Computed values

compound; case; functional; remark; result
bare (0001) face of ruthenium; "reaction [C6H17N2Si]* + RuCp2 → C5H5* + [C6H17N2Si]Ru(C5H5)* (RuCp2 = bis(cyclopentadienyl)ruthenium) at a full inhibitor layer of bis(dimethylamino)dimethylsilane (bound by SiMe2(NMe2)2 → SiC6H17N2* + ½ H2; 1.9 per nm²), 1.57 nm² supercell"; optB88-vdW//r2SCAN+rVV10; not checked against measurements; ΔE, separated reactants → adsorbed products 0.57 eV
bare Mo(110); "reaction MoO2Cl2 → MoO2Cl* + Cl* at a full inhibitor layer of 2,2,6,6-tetramethyl-3,5-heptanedione (enol) (bound by Hthd → C11H19O2* + ½ H2; 1.3 per nm²), 1.54 nm² cell"; r2SCAN+rVV10; not checked against measurements; ΔE, separated reactants → adsorbed products -5.55 eV
amorphous SiO2 with 4.1 OH per 100 Å² of surface; "reaction [C2H3O2]* + Ti(NMe2)4 → NMe2* + [C2H3O2]Ti(NMe2)3 (Ti(NMe2)4 = tetrakis(dimethylamido)titanium) at a full inhibitor layer of acetic acid (bound by AcOH + OH* → C2H3O2* + H2O; 3.4 per nm²), less one molecule per cell,, 1.45 nm² supercell"; r2SCAN+rVV10; "not checked against measurements; one patch of a glass that a learned potential made; the separated products may be too high; the slab has a lower form"; net reaction energy with reactants and products at infinite separation -0.43 eV